Within r2SCAN + defect scattering theory, a titanium dopant on an aluminum site in trigonal Ni2Al3 [P-3m1] (Al 1a site) (remark: not checked against measurements) is found to have a residual resistivity in the dilute limit (averaged over directions) of 16.5 μΩ cm per at.%, a residual resistivity in the dilute limit (along a) of 14.8 μΩ cm per at.% and a residual resistivity in the dilute limit (along c) of 19.7 μΩ cm per at.%.